Computed values

When NbFe4Pd [F-43m] is calculated with r²SCAN, the calculated energy gap is 0.00 eV. When MgPd8 [I4/mmm] is calculated with r²SCAN, the calculated energy gap is 0.00 eV. When W2Cr3Fe [R-3m] is calculated with r²SCAN, the calculated energy gap is 0.00 eV. When Gd3Y5O12 [P1] is calculated with HSE, the calculated energy gap is 5.40 eV. When FePd2Te2 [Ibam] is calculated with HSE, the calculated energy gap is 0.00 eV. When C12H15Cl2NO4 [P-1] is calculated with HSE, the calculated energy gap is 4.84 eV. When CrAlP [I4mm] is calculated with HSE, the calculated energy gap is 0.59 eV. When CuC5NH3I4 [P-1] is calculated with HSE, the calculated energy gap is 2.01 eV.